Computed values

According to DFT-PBE, the (10-11) surface of rhombohedral Sb (space group R-3m) (3.6 Å film) has an ionization potential (IP) of 4.9 eV.

At the DFT-PBEsol level, the (110) surface of tetragonal silver indium disulfide (film 8.2 angstroms in thickness) shows an ionization potential (IP) of 5.8 eV.

According to DFT-PBE, an atomically thin sheet of WSSe (space group R3m) (number of layers: 3) (remark: doubtful) has an ionization potential (IP) of 5.7 eV.

At the PBE+D3(BJ) level, the (11-20) surface of Al2NP (space group R3m) (film 6.9 angstroms in thickness) shows an ionization potential (IP) of 5.3 eV.

At the DFT-PBE level, the (110) surface of BN (space group F-43m) (3.8 Å film) shows an ionization potential (IP) of 6.2 eV.

According to HSE03, the (001) surface of PbCl2-type thorium disulphide (space group Pnma) (film 17.1 angstroms in thickness) has an ionization potential (IP) of 5.4 eV.

At the DFT-PBEsol level, the (001) surface of PbCl2-type barium dichloride (film 18.7 angstroms in thickness) shows an ionization potential (IP) of 6.6 eV.

According to rev-vdW-DF2, a sheet of PtSiSe2TeS (space group Cm) (2 layers) (remark: doubtful) has an ionization potential (IP) of 5.8 eV.

According to DFT (r2SCAN), the (10-10) surface of AgLiCl2 (space group R-3m) (film 6.5 angstroms in thickness) has an ionization potential (IP) of 6.1 eV.

At the PBE+D3(BJ) level, a sheet of SnSSe (space group C2/m) (2 layers) shows an ionization potential (IP) of 6.1 eV.

According to DFT (r2SCAN), the (11-20) surface of ordered Mg0.5Hg0.5Se (space group R3m) (film 6.4 angstroms in thickness) has an ionization potential (IP) of 5.9 eV.

At the PBE+SOC level, the (110) surface of ordered Ga0.5Al0.5As (space group Pmn2_1) (film 7.2 angstroms in thickness) shows an ionization potential (IP) of 4.4 eV.

According to DFT (r2SCAN), the (100) surface of Mg4ZnO5 (space group C2/m) (4.3 Å film) has an ionization potential (IP) of 4.5 eV.

At the DFT (r2SCAN) level, an atomically thin sheet of GeSSe (space group P3m1) (1-layer-thick film) (remark: doubtful) shows an ionization potential (IP) of 6.3 eV.

According to PBE0@PBE, the (010) surface of β-LiAsSe2 (film 8.1 angstroms in thickness) has an ionization potential (IP) of 6.0 eV.

At the DFT (LDA) level, a sheet of Ge2Sb2S5 (space group P-3m1) (1 layer) shows an ionization potential (IP) of 5.6 eV.

At the DFT-PBEsol level, the (10-10) surface of wurtzite indium mononitride (space group P6_3mc) (film 6.1 angstroms in thickness) shows an ionization potential (IP) of 5.2 eV.

At the LAK level, the (0001) surface of 4H-Ge (space group P63/mmc) (20.0 Å film, hydrogen-capped) shows an ionization potential (IP) of 4.5 eV.

At the HSEsol level, the (001) surface of NaCl-type ytterbium(II) sulfide (film 17.0 angstroms in thickness) (remark: 4f levels left out) shows an ionization potential (IP) of 5.7 eV.

According to DFT (LDA), the (11-20) surface of ordered Mg0.5Cd0.5S (space group P3m1) (film 8.1 angstroms in thickness) has an ionization potential (IP) of 6.5 eV.

At the rVV10 level, an atomically thin sheet of epsilon-molybdic anhydride (1-layer-thick film) shows an ionization potential (IP) of 8.6 eV. As measured, MoO3 (Pnma) has an ionisation energy of 9.5 eV.

According to HSE06@PBE, an atomically thin sheet of ZnSnBr6 has an ionization potential (IP) of 7.9 eV.

According to DFT (LDA), the (111) surface of calcium dichloride (space group Fm-3m) (film 7.6 angstroms in thickness) has an ionization potential (IP) of 7.5 eV.

At the DFT (r2SCAN) level, the (110) surface of chalcopyrite copper indium disulfide (space group I-42d) (film 5.9 angstroms in thickness) shows an ionization potential (IP) of 5.3 eV. When CuInS2 (I-42d) is measured, the ionisation energy is 5.05 eV.

According to HSE06@PBE, a slab model of the (110) surface of silicon(IV) oxide (thickness ≈ 12 Å) has an ionization potential (IP) of 9.5 eV.

At the DFT-PBE level, the (11-20) surface of Mg3SSe2 (space group P3m1) (film 8.3 angstroms in thickness) shows an ionization potential (IP) of 6.2 eV.

According to DFT (LDA), the (010) surface of ordered Ga0.25Al0.75N (space group Cm) (film 7.8 angstroms in thickness) has an ionization potential (IP) of 6.0 eV.

According to DFT-PBE, a substitutional antimony impurity in a sheet of elemental phosphorus (12.5% Sb-doped, at an in-plane biaxial strain of +0.8%) (remark: doubtful) has an ionization potential (IP) of 4.7 eV.

At the HSEsol level, an atomically thin sheet of ordered GeS0.5Se0.5 shows an ionization potential (IP) of 4.6 eV.

According to DFT-PBEsol, the (11-20) surface of Sn3Ge2Si (space group P3m1) (4.3 Å film, hydrogen-capped) has an ionization potential (IP) of 5.0 eV.

According to DFT (r2SCAN), the (110) surface of 3C-carborundum (space group F-43m) (H-terminated 7.7 Å slab) has an ionization potential (IP) of 5.3 eV.

According to PBE+rVV10L, an atomically thin sheet of molybdomenite (lead(II) selenite) (1-layer-thick film) has an ionization potential (IP) of 6.0 eV.